First-principles data

At the TASK level, neutral Li at an interstitial site (Li_i) in Br6KNaTe in P312 (periodic cell with 27 atoms) shows a M_tot per cell of 1 Bohr magnetons and a highest spin magnetic moment among all atomic sites of 0.135 Bohr magnetons.
At the r2SCAN+rVV10 level, Cr at the In position (CrIn) in wurtzite indium arsenide in P63mc (on 1 of 18 sublattice sites) shows a M_tot per cell of 2.992 Bohr magnetons and a highest spin magnetic moment among all atomic sites of 3.194 Bohr magnetons.